First-principles data

Tersoff (force field) predicts that BC8 germanium (ε_biax = -2% in the (111) plane) has a strain energy E_s of 7.201 meV per atom and an average in-plane stress (σ_xx + σ_yy)/2 (tensile > 0) of -2.773 GPa. PBEsol predicts that CaPbPt3O8 (R3m, #160) (remark: doubtful: it includes the strain energy of another functional's geometry) has a ΔE_f of -1.13 eV atom⁻¹. HSE06@PBE gives ZnCdGaAl3O8 (R3m, #160) (ε_biax = +0.75% in the (0001) plane) a calculated electronic band gap of 4.52 eV. AM05 predicts that Li2SnN2 (P-3m1, #164) (uniaxial [0001] strain of +1.5%) has a calculated smallest direct gap of 2.245 eV. PBE+D3(BJ) gives ZrCl4 (P2/c) (-2.4% biaxial strain in the (001) plane) a calculated smallest direct gap of 3.569 eV. rev-vdW-DF2 predicts that Na2TiMoO6 (R3, #146) (+3% biaxial strain in (0001), no Poisson relaxation) has a calculated smallest direct gap of 2.132 eV. PBEsol predicts that Sc6AlN7 (R-3m) has a crystallographic density D_x of 4.361 g/cm^3, a mean nearest-neighbor separation of 2.200 Å, a unit cell dimension a of 3.124 Å, a lattice parameter c of 53.38 Å and a ⟨d_NN⟩ (Al site, 6-fold coordination) of 2.125 Å. LDA gives TiPtSe4 (P2/m, #10) a density of states N(E) averaged over approximately E_F ± 0.2 eV of 0.288 states/eV per atom. r2SCAN gives Sn2ZrTiO4S2 (I4mm, #107) a direction-averaged hole mass m_h (harmonic mean) of 0.353 m_e. vdW-DF-cx gives WVSe4 (P-6m2, #187) a density of states N(E) averaged over approximately E_F ± 0.2 eV of 0.247 states/eV per atom, a spin polarization ratio near the Fermi energy of -34.42 % and a largest local spin magnetic moment μ_spin of 0.956 Bohr magnetons. PET-OMat-S (machine-learned potential) predicts that MgRuSb2 (R3m, #160) (remark: doubtful: it relaxed to a cell whose proportions differ from the given one's by over 8%) has a lowest zone-centre optic mode frequency (negative when imaginary) of 38.73 cm-1. r2SCAN predicts that a two-dimensional crystal of HfZrSn2Se8 has a direction-averaged hole mass m_h (harmonic mean) of 0.291 m_e.